Calculated properties

Within hybrid DFT (HSE06), rhombohedral ScInO<sub>3</sub> [R-3] (biaxial ε<sub>∥</sub> = -1%, (0001) plane) is found to have a calculated band-gap energy of 4.63 eV.

ordered In₀.₅Ga₀.₅AlS₃ [R3, #146] was studied in DFT (PBE), where its average electron effective mass equals 0.13 mₑ.

Within MACE-MPA-0 (machine-learned potential), Pt2AgCu3 [Pm] is found to have a cell volume per atom of 14.3 Å^3/atom.

ZnGaAlO4 [Imma] (+1% biaxial strain in the (001) plane) was studied in DFT (PBEsol), where its average electron effective mass equals 0.28 mₑ.